Computed values

compound, case, functional, remark, result
"dehydrated amorphous SiO2 with strained, exposed Si sites and 1.4 free OH/nm²", "C atom (bonded to 2 H, O and C) of intact adsorbed BuOH, adsorption density 0.69 nm⁻²", r2SCAN ΔSCF on r2SCAN+rVV10 geometries, "not checked against measurements; one small patch, and a learned potential made the glass; the surface is metastable, as it has a lower form", "core-level C 1s binding-energy shift (relative to C bonded to 2 H, O and C in gaseous BuOH) 1.13 eV; initial-state part of the C 1s shift (relative to C bonded to 2 H, O and C in gaseous BuOH) 1.94 eV; final-state (screening) part of the C 1s shift (relative to C bonded to 2 H, O and C in gaseous BuOH) -0.81 eV"
"bare, unpassivated (0001) surface of the α polymorph of Al2O3", "C atom (in C3H5O2; bonded to 2 H and 2 C) of reacted EtCOOH (split into C3H5O2 (on Al) and H (on O)), adsorption density 0.73 nm⁻²", r2SCAN ΔSCF on r2SCAN+rVV10 geometries, not checked against measurements; other products may be lower, core-level C 1s binding-energy shift (relative to C bonded to 2 H and 2 C in gaseous EtCOOH) -0.84 eV; initial-state part of the C 1s shift (relative to C bonded to 2 H and 2 C in gaseous EtCOOH) -0.08 eV; final-state (screening) part of the C 1s shift (relative to C bonded to 2 H and 2 C in gaseous EtCOOH) -0.76 eV
clean Ru(0001) surface, "C atom (in C6H14N; bonded to H, N and 2 C; one of 2 alike) of the adsorbed product of the step SiH3(NiPr2) → SiH3* + NiPr2*, adsorption density 0.99 nm⁻²", PBEsol ΔSCF on r2SCAN+rVV10 geometries, not checked against measurements; the product may have lower forms, "core-level C 1s binding-energy shift (relative to C bonded to H, N and 2 C in gaseous SiH3(NiPr2), after adding the adsorbate-free surface's work function) -1.03 eV"